compound & case & functional & remark & result \\
\hline
amorphous SiO$_{2}$ after drying, with 1.4 free OH/nm² and exposed, strained Si centers & C atom (in C7H5CoO2; bonded to O and Co) of reacted CoCp(CO)2 (inserted into a surface Si-O bond), surface coverage 0.69 nm⁻² & r²SCAN on r²SCAN+rVV10 geometries & one small patch, and a learned potential made the glass; the surface is metastable, as it has a lower form; other products may be lower; less sure, as electrons probably drifted into a level that the hole pulls down & Bader charge of C (with the core hole, counting its charge) 0.39 e; adsorbate's gain of Bader electrons with the core hole (which overstates the charge transfer) 0.31 \\
InGaZnO$_{4}$ (amorphous, low density, 5.53 g/cm³) & O atom (bonded to 1 Ga and 3 Zn; 3.75 Å from the defect) at interstitial H (charge -1; as a hydroxyl; nearest metals Ga at 2.4 Å, Zn at 2.5 Å, In at 3.1 Å, Ga at 3.4 Å and Zn at 3.6 Å) & r2SCAN & such values missed their lab check; a learned potential made the glass; metals trap two of the electrons, and in HSE06 such forms are almost never as stable as charge +1; includes a lasting rearrangement of the glass & quadrupole coupling C_Q of ¹⁷O -2.27 MHz; field-gradient asymmetry η 0.64 \\
O–Si bond cleavage in adsorbed SiO on Ru(10-11), leaving O* and Si* & - & r²SCAN+rVV10//rev-vdW-DF2 & the same calculation in rev-vdW-DF2 missed its lab check & activation barrier from the adsorbed reactant 0.51 eV; energy of the transition state relative to the gas-phase reactant -3.54 eV \\
1,3-dimethylimidazol-2-ylidene adsorbed on amorphous HfO2 with 6.7 OH per nm² & undissociated, 0.84 molecules/nm² & ωB97M-V//r²SCAN+rVV10 & not checked against measurements; one small patch, and a learned potential made the glass & adsorption energy (negative if bound) -1.79 eV \\